Computed values

formula, symmetry, method, thorium mass per unit volume (RPA) [g/cm3]
Th3Bi2N2, C2/m, derived from the RPA on the volume (on r²SCAN's orbitals), 6.55